- pristine (101) face of TiO₂ in the anatase structure, ordered monolayer of the carboxylic acid C5H10O2 (R-COOH → RCOO* + H*, R = butyl, H* on a surface anion), packing density 5.17 molecules/nm², 2 per supercell: BEEF-vdW on rev-vdW-DF2 geometries (remark: not checked against measurements; protons moved, so the layer isn't quite the equation's product) ΔE_rxn per molecule (vs uncoated surface + gas, negative if favourable) -1.10 eV
- reaction Al(MeCp)(CH3)2* → Al(MeCp)(CH3)* + CH3* on Al/Sc-terminated Al3Sc(111): harmonic transition-state theory on optB88-vdW//rev-vdW-DF2 (remark: the same calculation in rev-vdW-DF2 missed its lab check on barriers) lg(k_fwd/s⁻¹) at 200 °C 7.2, lg(k_fwd/s⁻¹) at 300 °C 8.1, lg(k_fwd/s⁻¹) at 400 °C 8.7, log10 of the site-normalized backward rate constant in s⁻¹ at unit coverages, 300 °C 8.5, log10 of the reaction probability per incident gas molecule at 300 °C 0.0
- SiH₂OC(CH₃)(CHC(CH₃)(O)) adsorbed on Si-terminated NiSi₂(111): r2SCAN+rVV10//rev-vdW-DF2 (remark: the same calculation in rev-vdW-DF2 missed its lab check) ΔE_form (ref. CH₄(g), H₂O(g), SiH₄(g), H₂(g)) 3.46 eV
- ZnCu₂Zr (space group Fm3̄m): PBEsol + Boltzmann transport with electron-phonon scattering (remark: the same calculation in r2SCAN missed its lab check; the phonons aren't converged) electron-phonon resistivity ρe-ph at T = 295 K 20.4 μΩ·cm, EMFP at 295 K (ρλ product / phonon-limited resistivity) 7.36 nm
- Heusler InTiCu₂ (space group Fm3̄m), cell and coordinates from the r²SCAN meta-GGA: HSE06 + Boltzmann transport with a constant mean free path (remark: not checked against measurements) three-axis average of the transverse orbital MR at a field-mean free path product of 100 T nm 0.17 %, three-axis average of the transverse orbital MR at a field-mean free path product of 1000 T nm 9.9 %, three-axis-averaged longitudinal orbital magnetoresistance at Bλ = 100 T·nm 0.26 %, three-axis-averaged longitudinal orbital magnetoresistance at Bλ = 1000 T·nm 14 %
- otherwise clean Si(001)-2×1, with one C atom in the nearest like top site that isn't bonded to the site, reaction GeH3* → GeH2* + H* (decomposition of an adsorbed fragment; the group's H moves to a surface Si atom that is three or more bonds from its site, and its Ge atom bonds to a surface Si atom that is bonded to its site) at the two atoms of one dimer (Si-GeH3 and Si-H), 2.36 nm² cell: HSE06-D3(BJ)//r2SCAN+rVV10 (remark: not checked against measurements; a bare dimer is flat rather than buckled in some state) reaction energy 0.02 eV, ΔE to the best-site product found -0.91 eV
- an O vacancy with added S near the interface of SiO2 on Si3N4, 0.2 Å into the amorphous Si3N4 from interface 1: HSE06 (remark: one site in one model; not checked against measurements) passivation reaction energy (negative if exothermic) exchanging atoms with orthorhombic S8 (Fermi level at mid-gap of amorphous Si3N4) -1.26 eV, E_pass for H₂S passivation with H₂ evolution, negative if exothermic, EF = midgap of amorphous Si₃N₄ -0.83 eV
- Si-terminated IrSi(011) with one Ir atom 0.6 Å below the surface replaced by Mo, axes chosen so that b < a < c: BEEF-vdW on rescaled rev-vdW-DF2 geometries (remark: the same calculation in rev-vdW-DF2 missed its lab check on pure metals) substitution energy E_sub (Mo on the Ir site, elemental solid reference states) 1.65 eV, energy change on moving the impurity to this site from an equivalent site 3.5 Å below the surface 0.31 eV
- the reaction MoO(NH2)* → MoO(NH)* + H* on Mo/N-terminated β-Mo2N(001): harmonic transition-state theory on optB88-vdW//rev-vdW-DF2 (remark: the same calculation in rev-vdW-DF2 missed its lab check on barriers; the program warned about an electronic state) lg(k_fwd/s⁻¹) at 200 °C 2.2, lg(k_fwd/s⁻¹) at 300 °C 4.1, lg(k_fwd/s⁻¹) at 400 °C 5.5, log10 of the site-normalized backward rate constant in s⁻¹ at unit coverages, 300 °C 2.6
- aqueous conversion of [Ce(OH)3(H2O)4]⁺ (pentagonal bipyramidal, singlet) to [CeO(OH)(H2O)4]⁺ (octahedral, singlet), balanced with H2O(l): r2SCAN-D4/SMD//B3LYP-D4 with no outer waters (remark: not checked against measurements) standard-state Gibbs free energy change (25 °C) 15.8 kJ/mol
- the gas-phase dissociative electron attachment e⁻ + TiMeF2 → TiF2⁻ + CH3: B2GP-PLYP-D3(BJ)//ωB97X-D3(BJ) (remark: not checked against measurements) thermochemical threshold Eth(0 K) 1.72 eV
- a shorted capacitor of wurtzite Al0.67Sc0.33N (0001) between Pt(111) electrodes, 8 cation planes thick, ordered alloy with zigzag chains of the rarer cation, fcc Pt strained to fit the film, abrupt single-domain model: r2SCAN+rVV10 (remark: not checked against measurements) through-thickness electric field in the film (positive along P, negative against it) 2.0 MV/cm
- amorphous Ta₂O₅ with 4.7 OH/nm², reaction O-[C4H12NSi]* + Hf(NMe2)4 → O-Hf(NMe2)3* + [C4H12NSi]NMe2 (Hf(NMe2)4 = tetrakis(dimethylamido)hafnium) at a full inhibitor layer of bis(dimethylamino)dimethylsilane (bound by SiMe2(NMe2)2 + H* → SiC4H12N* + C2H7N; 3.1 per nm²), less one molecule per cell,, 1.27 nm² supercell, gas pressure 10 Pa: transition-state theory on r2SCAN+rVV10 (remark: not checked against measurements; from a constrained structure, not a true saddle; one patch of a glass that a learned potential made; other bonds change too; the slab has a lower form; the true top may be higher; with estimated vibrations) log10(r_net / s⁻¹) per site at 150 °C, competing reactions neglected -14.6, log10(r_net / s⁻¹) per site at 250 °C, competing reactions neglected -13.1, log10(r_net / s⁻¹) per site at 350 °C, competing reactions neglected -12.1
- ordered In₀.₁₂₅Al₀.₈₇₅N (space group Cm), iron interstitial defect, alloy with ordered site occupancies: DD-RSH-CAM (remark: a lower state may be missing; less sure for a partly filled d or f shell; this method missed its lab check) (+3/+2) level relative to the valence band maximum 1.15 eV, (+3/+2) level's depth below the conduction band minimum 4.08 eV, (+2/+1) level relative to the valence band maximum 3.01 eV, (+2/+1) level's depth below the conduction band minimum 2.21 eV, (+1/0) level relative to the valence band maximum 4.92 eV, (+1/0) level's depth below the conduction band minimum 0.30 eV
- diamond-cubic germanium (space group Fd3̄m), substitutional nitrogen, at the measured lattice, charge 0, spin 1/2, about C3v symmetry, nucleus: N with 4 Ge at 2.10 to 2.13 Å, part of the defect, 2.12 Å from the atom with the most spin: r2SCAN on HSE06 geometries (remark: probably depends on the cell's size; sensitive to the k-mesh) ¹⁴N quadrupole coupling constant e²qQ/h 0.20 MHz, site spin magnetisation (Voronoi-cell integration) 0.076 electrons
- gaseous Hf(CH3NCH2)(N(CH3)2)3: ωB97X-D3(BJ) dipole moment 1.38 D
- gaseous Mg(iPr)Cl, name: chloro(isopropyl)magnesium: PBE0-D3(BJ)//ωB97X-D3(BJ) (remark: not checked against measurements) vertical IP 8.59 eV, AIE 7.87 eV, EA_ad 0.70 eV, anion VDE 1.24 eV
- gas-phase dissociation SbEt2 → SbEt + C2H5: B2GP-PLYP-D3(BJ)//ωB97X-D3(BJ) (remark: not checked against measurements) bond dissociation energy (BDE) at 0 K 2.06 eV
- gaseous CFBr, name: bromofluoromethylene: binary-encounter-Bethe (BEB) theory on Hartree-Fock orbitals with an ωB97M-V threshold (remark: not checked against measurements) peak electron-impact total ionization cross section (TICS) 6.32 Å², electron energy at which the ionization cross section peaks 78 eV
- Sn-substituted Pca2₁ HfO₂, 6.25% of cation sites, (111) film, 0% epitaxial strain, one Hf₃₀Sn₂O₆₄ SQS supercell: r2SCAN (remark: not checked against measurements) mean static dielectric constant at fixed strain 21.7, low-frequency dielectric constant along the growth direction at constant strain 21.3, tr(ε∞)/3 4.70, εa at fixed strain (static, long axis) 18.9, constant-strain static dielectric constant, b-axis component 23.4, polar-axis (c) static dielectric constant, strain-clamped 22.8
- amorphous In-Ga-Zn oxide (In:Ga:Zn = 1:1:4), O atom (bonded to 2 In and 1 Zn; 3.61 Å from the defect) at interstitial H (charge +1; as a hydroxyl; nearest metals Zn at 2.4 Å, Zn at 2.4 Å, Zn at 2.5 Å, Zn at 2.7 Å and Zn at 2.8 Å): LAK on r2SCAN geometries (remark: such values missed their lab check; a learned potential made the glass) NQCC C_Q for ¹⁷O 4.33 MHz
- wurtzite-type ZnO with beryllium substituted on 33.3% of the cation sites, zero stress, single Zn₃₂Be₁₆O₄₈ SQS, homogeneous polarization switching via the nonpolar h-BN-like phase: r2SCAN (remark: the same calculation in r2SCAN+rVV10 missed its lab check; real films switch at far lower fields) homogeneous-switching coercive field from the path's steepest slope, forward 27.2 MV/cm, backward intrinsic coercive field (maximum-slope estimate from the switching path) 28.1 MV/cm
- F_O defect in amorphous InGaZnO₄ with a low mass density of 4.75 g cm⁻³, site average: DD-PBE0 (remark: a learned potential made the glass; not checked against measurements; the sites that gave a value needn't be typical) energy change on filling the oxygen vacancy from ½F₂ (charge +2 before and +1 after, Fermi level at the conduction band edge, negative if favourable) -5.76 eV
- monoclinic zirconium oxide, nitrogen-for-oxygen substitution, charge +2, spin 1/2, on the O site with 3 Zr at a mean 2.09 Å, about C1 symmetry, nucleus: O with 1 N at 1.38 Å and 3 Zr at 2.29 to 2.30 Å, 1.38 Å from the atom with the most spin: DD-PBE0 on HSE06 geometries isotropic ¹⁷O HFCC -12.1 MHz, A_dip(¹⁷O) (A∥ = A_iso + 2A_dip) -23.4 MHz, e²qQ/h for ¹⁷O -11.3 MHz, site spin magnetisation (Voronoi-cell integration) 0.129 electrons